{"formula": "ordered SnZr0.5Ti0.5O3", "sg": "I4mm, tetragonal", "xc": "LDA", "remark": "doubtful: it includes the strain energy of another functional's geometry", "formation energy referenced to the P4mm phases of SnTiO3 and SnZrO3 [meV/atom]": 4.681}